Computed values

Compound, Symmetry, Method, Remark, Calculated bandgap [eV], measured
rhombohedral AuSc₇In₈F₄₈, "R3̄, no. 148", PBE0, -, 3.9, -
trigonal SrZn₇O₈, "P3m1, no. 156", HSE, -, 2.7, -
NaSr3TaO6, R-3c, HSE, -, 5.5, -
inverse perovskite Ca₃SnO, -, HSE, -, 0.3, -
Pd (palladium), -, GGA-PBEsol, -, 0.0, "band gap = 0 eV (a metal, no gap)"
tetragonal SrAu₂O₄, "I4₁/a, no. 88", r²SCAN, -, 1.9, -
orthorhombic SrBi₂Nb₂O₉ (strontium bismuth niobate), "Cmc2₁, no. 36", an optimally tuned hybrid with spin-orbit coupling, -, 4.0, band gap = 3.43 eV (orthorhombic)
rhombohedral NaDySe₂, "R3̄m, no. 166", DD-r²SCANH, 4f levels left out, 3.2, -
CsCl-type HfCo, -, r²SCAN, -, 0.0, -
orthorhombic PrScS₃, "Pnma, no. 62", HSE, 4f levels left out, 2.9, -
Na2SO3, P-3, HSE, -, 6.5, -
orthorhombic Sr₁₆Nb₇VO₂₄N₈, "Amm2, no. 38", HSE, -, 1.5, -